Calculated properties

gaseous IrO(OH) (name: hydroxooxoiridium) was studied in ωB97M-V//ωB97X-D3(BJ), where its Ir 5d character of the added electron's orbital in the geometry-optimised anion equals 60 %, its O 2p character of the added electron's orbital in the geometry-optimised anion equals 32 %, its Ir 6s character of the added electron's orbital in the geometry-optimised anion equals 4 % and its r.m.s. radius of the attached electron's orbital in the geometry-optimised anion equals 1.4 Å.